DFT results

DFT-HSE06 run on Mg-Li compound MgLi3 (Pm-3m, no. 221) finished: computed band gap E_g = 0.00 eV
DFT-PBEsol run on Nb-Ag compound Nb3Ag (Pm-3n, no. 223) finished: lowest zone-centre optic mode frequency (negative when imaginary) = 93.43 cm⁻¹
PET-OMat-S (machine-learned potential) run on scandium lithium silicide (Sc3Li4Si4) (Immm, no. 71) finished: formation enthalpy = -0.47 eV per atom
DFT (LDA) run on Li-Nb-Ir-Al compound LiNbIrAl (P-43m, no. 215) finished: D(E) averaged from about 0.4 eV below to about 0.4 eV above E_F = 0.389 states/eV per atom
SevenNet-l3i5 (machine-learned potential) run on U-Pt-In compound UPtIn (P-62m, no. 189) finished: atomic volume = 22.0 Å³ per atom
DFT (LDA) run on barium iron ruthenium oxide (Ba3FeRuO8) (R3m, no. 160) finished: magnetization M = 0.36 Bohr magnetons per atom
r²SCAN+D3(BJ) run on Sb4Te3 (R-3m, no. 166), under uniaxial strain of -1.2% in the [0001] direction finished: strain averaged over the two transverse directions = 0.263 %
PET-OMat-S (machine-learned potential) run on GaSr2SiAs (P2_1/m, no. 11) finished: bulk modulus B = 34 GPa